Crystal; Symmetry; Case; Method; Result; lab value
Nb2FeB2; P4/mbm; (310) surface; r²SCAN; work function 4.26 eV; -
Li2Cu2ZrSe4; C2/m; -; r²SCAN; volume 19.4 Å³/atom; -
β-Na3AlF6; Immm; -; r²SCAN; formation energy -3.33 eV/atom; Na3AlF6 (cryolite, P21/c): formation enthalpy = -3318 kJ/mol (298 K)
In2AlN3; Cmc21; -; G₀W₀@HSE06; "least direct gap by G0W0 from HSE06 2.52 eV; excess of the least direct gap over the band gap by G0W0 from HSE06 0.00 eV"; -